At the DFT-LDA level, Na8Se3S [Pm-3m] (remark: doubtful: it includes the strain energy of another functional's geometry) shows a mixing enthalpy with respect to Fm-3m Na2S and Fm-3m Na2Se of 2.908 meV atom⁻¹.